Simulation summary

compound & symmetry & method & nearest neighbours (K–H) [Å] & nearest neighbours (Fr–H) [Å] \\
\hline
FrK$_{4}$H$_{5}$ & C2/m, no. 12 & r2SCAN+rVV10 & 2.73 & 3.07 \\